Computed values

[LAK on r²SCAN geometries] a-InGaZnO4 cooled at a rate of 270 × 10¹² K/s, In atom (neighbours O at 2.04, 2.09, 2.12 and 2.20 Å; nearest metal Ga at 3.26 Å; 2.16 Å from the defect) with the most spin in its sphere at an O vacancy (charge +1; the missing O was bonded to 2 In and 2 Zn; nearest metals Zn at 1.9 Å, In at 2.2 Å, In at 2.3 Å, Zn at 2.5 Å and Zn at 3.2 Å) (remark: not checked against measurements; a learned potential made the glass; the isotropic part lacks core polarization; this form is never the stable one in HSE06): isotropic hyperfine interaction with the indium-115 nucleus = 1428 MHz, ¹¹⁵In hyperfine coupling tensor principal component (smallest in magnitude) = 1388 MHz, ¹¹⁵In hyperfine coupling tensor principal component (intermediate in magnitude) = 1391 MHz, principal hyperfine parameter A_ii of ¹¹⁵In (largest in magnitude) = 1505 MHz